DFT results

K<sub>2</sub>Mg<sub>3</sub>H<sub>8</sub> [Cmmm] by DFT (r2SCAN) (remark: the crystal is unstable) → energy required to liberate one H<sub>2</sub> molecule 0.48 eV per molecule